Simulation summary

Formula & Case & Theory & Remark & Quadrupole coupling C_Q of ¹⁷O [MHz] \\
\hline
amorphous InGaZnO4 & O atom (bonded to 3 Ga; 3.83 Å from the defect) at an O vacancy (charge +2; the missing O was bonded to 1 In and 2 Ga; nearest metals Ga at 1.9 Å, Ga at 2.2 Å, In at 2.3 Å, Zn at 2.8 Å and Zn at 2.9 Å) & HSE06 on r2SCAN geometries & such values missed their lab check; a learned potential made the glass & 5.14 \\